Calculated properties

Within rev-vdW-DF2, MoO(N(CH3)2)* → MoO* + N(CH3)2* on the Mo(111) surface (remark: this method puts whole depositions too far uphill) is found to have a reaction energy (each species adsorbed separately) of 0.31 eV.

Within rev-vdW-DF2, the reaction NH3* → NH2* + H* on Ru(10-15) precovered with 5.9 C2H5 per nm² (1.35 nm² cell) (remark: not checked against measurements; the layer rearranges into a lower form than its reference; the layer has a lower arrangement that the search missed; the search may have missed a lower arrangement of the layer) is found to have a reaction energy (each species adsorbed separately) of -0.49 eV.